Ga₂AlN₃ (space group Imm2, orthorhombic), -1% biaxial strain in the (001) plane by r2SCAN -> E(ε) − E(0) 2.136 meV/atom, mean biaxial stress (tension positive) -2.959 GPa
Cd₂SSe (space group P3m1, trigonal) by r2SCAN -> E_form -0.77 eV per atom